Task: estimate the DD-r2SCANH result for rhombohedral Pb1 Te2 Zn1 (R3m).
Answer: computed bandgap 1.36 eV

Task: estimate the HSE06 result for W10O29 (P2/m) (+1.2% shear strain between [001] and [010]).
Answer: computed bandgap 0.00 eV

Task: estimate the r2SCAN result for Rb2TeSeS4 (P1) (-2.4% uniaxial strain along [001]).
Answer: computed bandgap 1.44 eV

Task: estimate the HSE06 result for monoclinic Ag3 P1 S2 Te2 (Pc).
Answer: computed bandgap 1.63 eV

Q: What does PBEsol give for orthorhombic Mo2 Ta3 W3 (Immm) (+2.4% [001] uniaxial strain, lateral dimensions fixed)?
A: The computed bandgap is 0.00 eV.

Q: What does HSE06 give for monoclinic Ga1 Se4 Sr2 (P2_1/c)?
A: The computed bandgap is 1.70 eV.

Task: estimate the r2SCAN+D4 result for orthorhombic Cl2 Hg7 O3 (Pbcm).
Answer: computed bandgap 1.21 eV

Q: What does DD-RSH-CAM give for SrLaPSe (R3m)?
A: The computed bandgap is 1.76 eV.

Q: What does evGW@r2SCAN give for trigonal Al2 In1 N4 Y1 (P3m1) (biaxial ε_∥ = +3%, (0001) plane)?
A: The computed bandgap is 2.62 eV.

Task: estimate the rev-vdW-DF2 result for tetragonal Br2 Ca3 Fe2 O5 (I4/mmm) (biaxial ε_∥ = -1.5%, (001) plane).
Answer: computed bandgap 0.00 eV

Task: estimate the GAM result for beta-TiPt.
Answer: computed bandgap 0.00 eV

Q: What does HSE06 give for monoclinic Se3 Sn2 Te3 Ti1 (Cm)?
A: The computed bandgap is 0.00 eV.